First-principles data

Q: What does DFT (PBE) give for tetragonal lanthanum aluminum oxide (I4/mcm)?
A: The unit-cell parameter a is 5.387 Å, the cell parameter along the c axis is 7.672 Å, the density is 6.381 g/cm³, the average nearest-neighbour interatomic distance is 2.042 Å and the shortest distance between aluminum and a neighbouring atom is 1.918 Å.
Experimentally, LaAlO3 (pseudocubic perovskite, R-3c) has a density of 6.51 g/cm³ (single crystal, 298 K).

Task: estimate the DFT (PBE) result for trigonal ordered Cd₀.₅Zn₀.₅O (P3m1).
Answer: unit-cell parameter a 3.443 Å, cell parameter along the c axis 5.702 Å, density 5.951 g/cm³ and average nearest-neighbour interatomic distance 2.050 Å

Q: What does PBE+U give for monoclinic Zn₂MnFeF₁₀ (P2₁/c)?
A: The unit-cell parameter a is 7.821 Å, the lattice parameter b is 6.140 Å, the cell parameter along the c axis is 8.587 Å and the conventional unit-cell parameter β is 116.3 degrees.

Q: What does DFT (PBE) give for tetragonal PZT 50/50 (P4/mmm)?
A: The unit-cell parameter a is 5.746 Å, the cell parameter along the c axis is 4.105 Å, the density is 7.956 g/cm³ and the average nearest-neighbour interatomic distance is 2.173 Å.

Task: estimate the DFT (PBEsol) result for orthorhombic Ag₅CuSn₂ (Pmm2) (under biaxial strain of +3% in the (001) plane).
Answer: unit-cell parameter a 4.853 Å, lattice parameter b 5.997 Å, cell parameter along the c axis 4.941 Å, density 9.704 g/cm³, average nearest-neighbour interatomic distance 2.849 Å and minimum first-shell distance around Ag 2.836 Å

Q: What does DFT (PBEsol) give for orthorhombic TiW (Cmmm)?
A: The unit-cell parameter a is 3.138 Å, the lattice parameter b is 4.508 Å, the cell parameter along the c axis is 4.423 Å, the density is 12.30 g/cm³, the average nearest-neighbour interatomic distance is 2.712 Å and the minimum first-shell distance around W is 2.712 Å.

Task: estimate the PBE+D3(BJ) result for rhombohedral ordered InSe₀.₅S₀.₅ (R3m) (at 6 GPa).
Answer: unit-cell parameter a 3.804 Å, cell parameter along the c axis 23.09 Å, density 5.863 g/cm³ and average nearest-neighbour interatomic distance 2.538 Å

Task: estimate the DFT (PBE) result for hexagonal CoFe (P-6m2) (under uniaxial strain of +2% in the [0001] direction) (remark: doubtful).
Answer: unit-cell parameter a 2.453 Å, cell parameter along the c axis 4.009 Å, density 9.120 g/cm³, average nearest-neighbour interatomic distance 2.453 Å, minimum first-shell distance around Fe 2.453 Å and longest Fe–neighbour distance in the first coordination sphere 2.454 Å
Experiment gives unstrained CoFe (phase not stated) a density of 8.3 g/cm³ (Permendur, nominal 50% Co).

Q: What does DFT (PBE) give for orthorhombic SrNiBi₄ (Pmma)?
A: The unit-cell parameter a is 10.20 Å, the lattice parameter b is 4.110 Å and the cell parameter along the c axis is 8.494 Å.

Task: estimate the DFT (PBEsol) result for chalcopyrite AgAlS2 (I-42d).
Answer: unit-cell parameter a 5.627 Å, cell parameter along the c axis 10.45 Å, density 3.995 g/cm³, average nearest-neighbour interatomic distance 2.324 Å and shortest distance between silver and a neighbouring atom 2.509 Å
In experiments on it, a = 5.707, c = 10.28 Å (chalcopyrite, 298 K) and the density is 3.94 g/cm³ (chalcopyrite).

Task: estimate the DFT (PBE) result for monoclinic MnFeCo₂ (P2/m) (under uniaxial strain of +3% in the [100] direction).
Answer: unit-cell parameter a 2.550 Å, lattice parameter b 3.985 Å, cell parameter along the c axis 4.686 Å, density 8.090 g/cm³, average nearest-neighbour interatomic distance 2.444 Å and minimum first-shell distance around Fe 2.437 Å

Task: estimate the DFT (PBE) result for monoclinic MgCo₂Sn₂S₂ (C2/m) (under biaxial strain of -3% in the (001) plane).
Answer: unit-cell parameter a 9.136 Å, lattice parameter b 5.505 Å, cell parameter along the c axis 5.599 Å, density 6.138 g/cm³, average nearest-neighbour interatomic distance 2.401 Å and minimum first-shell distance around Sn 2.667 Å